CaMn₂P₄O₁₄ (P1, No. 1) was studied in r²SCAN+U and HSE06, where its strongest infrared line equals 996 cm-1, its strongest infrared line's intensity equals 3014 km/mol, its total infrared intensity equals 19229 km/mol and its highest polar longitudinal frequency equals 1298 cm-1. IrGaSe₃ (Pnma, No. 62) was studied in DFT (r2SCAN), where its strongest infrared line equals 237 cm-1, its strongest infrared line's intensity equals 106 km/mol, its total infrared intensity equals 430 km/mol and its highest polar longitudinal frequency equals 290 cm-1. ZnIrF6 (R-3) was studied in r²SCAN and HSE06, where its strongest infrared line equals 551 cm-1, its strongest infrared line's intensity equals 1029 km/mol, its total infrared intensity equals 2134 km/mol and its highest polar longitudinal frequency equals 651 cm-1. AuCN (P6mm, No. 183) was studied in r²SCAN+rVV10 and r²SCAN, where its strongest infrared line equals 2273 cm-1, its strongest infrared line's intensity equals 458 km/mol, its total infrared intensity equals 539 km/mol and its highest polar longitudinal frequency equals 2290 cm-1.